Si–Si scission by OH⁻(aq) at SiF-Si in a Si(111) cluster model (corner site, H-terminated Si10 cage) (associative pathway, 3 additional explicit waters, etchant concentration 1 mol/L) was studied in r²SCAN-D4/SMD//B3LYP-D4 (remark: this method missed its lab check; no saddle was found, so a constrained structure stands in for it), where its free energy of the Si–Si cleavage transition state TS2 at 25 °C relative to the reactants at infinite separation equals 8.5 kJ/mol. Within ωB97M-V/SMD//B3LYP-D4, the wet chemical oxidation of the Si-Si bond in silicon (cluster model Si(SiH3)2(OH)-SiH3) by aqueous HO2⁻ (1 further explicit water, etchant at 1 mol/L, multistep oxidation) (remark: this method missed its lab check; the vibrations don't confirm a saddle; with so few waters the separated reactants lie too high, so the etchant seems too reactive) is found to have a Gibbs free energy of TS2 (Si–O formation, Si–Si and O–O cleavage, H transfer) relative to the separated reactants at 25 °C of 2.8 kJ/mol. the aqueous HF + HCl etch step that breaks the Si-O bond of the SiO2 model cluster Si(OH)3-OSi(OH)3 (3 additional explicit water molecules, 1 M preassociated etchant, associative pathway) was studied in r²SCAN-D4/SMD//B3LYP-D4 (remark: this method missed its lab check; in ωB97M-V/SMD it lies below a neighboring minimum, so is no barrier from that side), where its Gibbs free energy change from the isolated reactants to the second transition state (hydrogen transfer) at 25 °C equals 18.2 kJ/mol. Within r²SCAN-D4/SMD//B3LYP-D4, the aqueous cleavage of the Si-O bond of Si(OSi(OH)3)2(OH)-OSi(OH)3 (a cluster model of SiO2) by acid hydrolysis with H3O⁺ (3 further explicit waters, etchant at 1 mol/L, associative path) (remark: this method missed its lab check; in ωB97M-V/SMD it lies below a neighboring minimum, so is no barrier from that side; probably too high, as the hydronium must stay beside the bond) is found to have a Gibbs free energy change from the isolated reactants to the second transition state (hydrogen transfer) at 25 °C of 84.0 kJ/mol. Within ωB97M-V/SMD//B3LYP-D4, the aqueous cleavage of the Si-O bond of Si(OSiH3)(OH)2-OSiH3 (a cluster model of SiO2) by water (helped by acetic acid) (3 further explicit waters, etchant at 1 mol/L, associative path) (remark: this method missed its lab check; in ωB97M-V/SMD it lies below a neighboring minimum, so is no barrier from that side) is found to have a Gibbs free energy change from the isolated reactants to the second transition state (hydrogen transfer) at 25 °C of 79.4 kJ/mol, a ΔG‡ for H transfer via TS3 measured from the separated reactants at 25 °C of 75.5 kJ/mol and a Gibbs free energy of the fourth transition state (Si-O bond cleavage) relative to the separated reactants at 25 °C of 74.5 kJ/mol. Within PBE0-D3(BJ)/SMD//B3LYP-D4, Si-C bond breaking by F⁻ in the water-solvated SiF3-CH3 cluster model of a low-dielectric-constant organosilicate (1 further explicit water, etchant at 1 mol/L, associative path) (remark: this method missed its lab check; the vibrations don't confirm a saddle; with so few waters the separated reactants lie too high, so the etchant seems too reactive) is found to have a Gibbs energy of the Si–O bond-forming transition state (TS2) at 25 °C measured from the reactants at infinite separation of 1.1 kJ/mol. the aqueous cleavage of the Ge-O bond of Ge(OH)3-OGeH3 (a cluster model of GeO2) by HF (3 further explicit waters, etchant at 1 mol/L, associative path) was studied in ωB97M-V/C-PCM//B3LYP-D4 (remark: this method missed its lab check; in ωB97M-V/SMD it lies below a neighboring minimum, so is no barrier from that side), where its Gibbs free energy change from the isolated reactants to the second transition state (hydrogen transfer) at 25 °C equals 8.6 kJ/mol. Within PBE0-D3(BJ)/SMD//B3LYP-D4, the In-P bond-breaking step in wet etching of InP (modeled by the In(OH)2(H2O)-PH2 cluster) by liquid water (1 further explicit water, in pure water, hydrolysis) (remark: this method missed its lab check; in ωB97M-V/SMD it lies below a neighboring minimum, so is no barrier from that side; includes the metal's uptake of water; the metal may hold too few waters) is found to have a relative free energy of TS2 at 25 °C (In-P cleavage, separated reactants taken as zero) of 54.4 kJ/mol. the Si-O bond-breaking step in wet etching of SiO2 (modeled by the Si(OH)F2-OSiH3 cluster) by liquid water (associative reaction in pure water with 3 more waters included explicitly) was studied in DLPNO-CCSD(T)/CBS//B3LYP-D4 plus ωB97M-V/SMD solvation (remark: this method missed its lab check; in ωB97M-V/SMD it lies below a neighboring minimum, so is no barrier from that side), where its Gibbs free energy change from the isolated reactants to the second transition state (hydrogen transfer) at 25 °C equals 39.4 kJ/mol. the aqueous H3PO4 etch step on SiN_x (cage cluster Si4(NH)6, Si-N bond broken at corner SiF-NH, other corners H-passivated) (associative pathway, 3 additional explicit waters, etchant concentration 1 mol/L) was studied in LC-ωPBE-D3(BJ)/SMD//B3LYP-D4 (remark: this method missed its lab check; in ωB97M-V/SMD it lies below a neighboring minimum, so is no barrier from that side), where its relative free energy of TS2 at 25 °C (Si-N cleavage, separated reactants taken as zero) equals -31.1 kJ/mol. Within LC-ωPBE-D3(BJ)/SMD//B3LYP-D4, B-O bond breaking by aqueous HCl etchant in a B(OH)2-OSi(OH)3 cluster model of BSG (borosilicate glass) (3 additional explicit water molecules, 1 M preassociated etchant, associative pathway) (remark: this method missed its lab check; in ωB97M-V/SMD it lies below a neighboring minimum, so is no barrier from that side) is found to have a Gibbs free energy change from the isolated reactants to the second transition state (hydrogen transfer) at 25 °C of 75.1 kJ/mol. Y-O bond breaking by aqueous HF/H3O⁺ etchant in the Y(OH)2(H2O)-OSi(OH)3 cluster model of Y silicate (with 3 extra waters treated explicitly, 1 mol L⁻¹ preassembled etchant, metal first coordinates the incoming group) was studied in LC-ωPBE-D3(BJ)/SMD//B3LYP-D4 (remark: this method missed its lab check; in ωB97M-V/SMD it lies below a neighboring minimum, so is no barrier from that side; includes the metal's uptake of water; the metal may hold too few waters; forms with a further bridge, which can be much lower, were left out), where its free energy of the second transition state (2 hydrogen transfers) with respect to the isolated reactants at 25 °C equals -143.0 kJ/mol and its TS3 free energy vs. free reactants (Y-O bond rupture, 25 °C) equals -127.2 kJ/mol.